Calculated properties

Crystal & System & Theory & Remark & Result \\
\hline
amorphous InGaZnO4 of low density (5.53 g/cm³) & Ga atom (bonded to 4 O at 1.84 to 1.88 Å), defect-free, quenched sample 3 & LAK on r²SCAN geometries & such values missed their lab check; a learned potential made the glass & quadrupole coupling C_Q of ⁷¹Ga 12.0 MHz \\
amorphous-phase Ga$_2$O$_3$ & Ga atom (bonded to 4 O; 2.68 Å from the defect) at interstitial H (charge -1; as H on metal; nearest metals Ga at 1.5 Å, Ga at 2.7 Å, Ga at 2.9 Å, Ga at 3.1 Å and Ga at 3.4 Å) & LAK on r²SCAN geometries & such values missed their lab check; a learned potential made the glass; usually not the lowest form at this charge & quadrupole coupling C_Q of ⁷¹Ga 22.7 MHz \\
amorphous Ga-Zn oxide (Ga:Zn = 2:1) & Ga atom (with a share of the trapped electrons; neighbours O at 1.88, 1.89 and 1.92 Å; nearest metal Ga at 2.59 Å; 1.58 Å from the defect) at an O vacancy (charge 0; the missing O was bonded to 2 Ga and 2 Zn; nearest metals Ga at 1.4 Å, Ga at 1.6 Å, Zn at 2.1 Å, Zn at 2.6 Å and Ga at 3.4 Å) & LAK on r²SCAN geometries & such values missed their lab check; a learned potential made the glass & quadrupole coupling C_Q of ⁷¹Ga -21.3 MHz; field-gradient asymmetry η 0.66 \\